When interstitial Fe in C (space group Fd-3m) (charge -2) is calculated with PBEsol (partly with r²SCAN force constants) + T-matrix (remark: not checked against measurements; from a small supercell, whose images affect the defect strongly), the lowest-lying phonon scattering resonance frequency, phase-shift derived, sharp or broad is 8.0 THz.
We ran HSE06 (partly with r²SCAN force constants) + T-matrix on a Pd-on-Mg substitution in cubic MgO (space group Fm-3m) (defect charge of +2) (remark: not checked against measurements; the defect's scattering is probably a little low; a charged defect's resonance can depend on the cell's size) and found that its lowest-lying phonon scattering resonance frequency, phase-shift derived, sharp or broad is 11 THz.